the reaction Rh(EtCp)(cod)* → Rh(cyclo[C(CHCH3)CHCHCHCH])(cod)* + H* on Rh(211) precovered with 1.1 (EtCp) per nm², 1.78 nm² cell, cod: 1,5-cyclooctadiene / harmonic transition-state theory on rev-vdW-DF2 (remark: this method missed its lab check on clean surfaces' barriers; an adsorbate's ring lies on the surface, and has nearly left its metal; may be too fast, as any rise to the separated fragments isn't counted) / log10 of the forward rate constant in s⁻¹ (200 °C): 6.6 / log10 of the forward rate constant in s⁻¹ (300 °C): 7.5 / log10 of the forward rate constant in s⁻¹ (400 °C): 8.2